Computed values

Formula  Case  Functional  Remark  Energy relative to the monoclinic phase [meV per formula unit]
antipolar Pbca phase of HfO<sub>2</sub> with Al and P substituted on 6.25% and 6.25% of the cation sites, respectively  σ = 0, single SQS configuration, Hf<sub>28</sub>Al<sub>2</sub>P<sub>2</sub>O<sub>64</sub>  r2SCAN+rVV10  not checked against measurements  82.6
Y/P co-doped tetragonal HfO<sub>2</sub> (P42/nmc) with 9.38% Y and 9.38% P on the cation sites  σ = 0, single SQS configuration, Hf<sub>26</sub>Y<sub>3</sub>P<sub>3</sub>O<sub>64</sub>  DFT (PBEsol)  the same calculation in r2SCAN+rVV10 missed its lab check; the tetragonal cell is distorted, and is tetragonal only on average  -48.9